Calculated properties

With DFT-HSE06, we obtain for FeMo2Te4 in P1, triclinic a computed band gap of 0.00 eV.

Calculations on Cd5V3O(PO4)6 in C2/c, monoclinic with r²SCAN+U yield an electron density of states mass of 14 m_e, an effective density of conduction states at 300 K of 1.3e+21 per cm³, a distance to the next conduction band of its spin of 0.00 eV, a distance to the conduction bottom of the other spin of 0.18 eV, a hole mass of 28 m_e and a hole density of states mass of 11 m_e.

Calculations on Ba5Pd6 in Cmmm with DFT-r2SCAN yield a mean interband ε2 from 800 to 2500 nm of 23.

Calculations on the 193Ir Mössbauer spectrum of LaIr2SnSb in P4/nmm, tetragonal with DFT-r2SCAN yield a mean isomer shift against Ir metal of -0.35 mm/s.